## chalcopyrite CuGaS2
HSE06 hybrid DFT results
high-frequency dielectric constant ε_∞: 6.35
measured: electronic permittivity = 6.15 (298 K)